Simulation summary

## isolated neutral Na–Al atom pair, different orbitals for different spins, lowest state found
scalar-relativistic r2SCAN results
number of unpaired electrons (nα − nβ) at r = 1.4 Å: 2
number of unpaired electrons (nα − nβ) at r = 1.5 Å: 2
number of unpaired electrons (nα − nβ) at r = 1.6 Å: 2
number of unpaired electrons (nα − nβ) at r = 1.8 Å: 2
number of unpaired electrons (nα − nβ) at r = 2 Å: 2
number of unpaired electrons (nα − nβ) at r = 2.2 Å: 2